First-principles data

compound & space group & theory & remark & E_f [eV per atom] \\
\hline
trigonal Mo3Se2Te6Zr & #156 & MACE-MPA-0 (machine-learned potential) & doubtful: it includes the strain energy of another functional's geometry & -0.51 \\